Calculations on the Ti-Zr pair (Ti<sub>Al</sub>–Zr<sub>Al</sub>) in aluminum nitride (AlN) (charge +1, spin 1/2, about Cs symmetry, nucleus: Zr with 5 N at 2.03 to 2.87 Å, part of the defect, 3.12 Å from the atom with the most spin) with DFT-HSE06 (remark: hardly checked against measurements for such a metal; the isotropic part is numerically unsure by about 3 MHz; the isotropic part lacks core polarization) yield a ⁹¹Zr hyperfine interaction tensor eigenvalue closest to zero of 5.37 MHz, a ⁹¹Zr principal hyperfine coupling constant of intermediate magnitude of 10.3 MHz and a largest-magnitude principal value of the ⁹¹Zr hyperfine tensor of 11.7 MHz.
Calculations on a substitutional Nb impurity at the Zr site (Nb<sub>Zr</sub>) in monoclinic zirconium dioxide (space group #14) (charge 0, spin 1/2, about C1 symmetry, nucleus: Zr with 7 O at 2.05 to 2.28 Å, 3.43 Å from the atom with the most spin) with DFT-HSE06 (remark: hardly checked against measurements for such a metal; the isotropic part is numerically unsure by about 3 MHz; the isotropic part lacks core polarization) yield a ⁹¹Zr hyperfine interaction tensor eigenvalue closest to zero of -11.8 MHz, a ⁹¹Zr principal hyperfine coupling constant of intermediate magnitude of -13.0 MHz and a largest-magnitude principal value of the ⁹¹Zr hyperfine tensor of -14.2 MHz.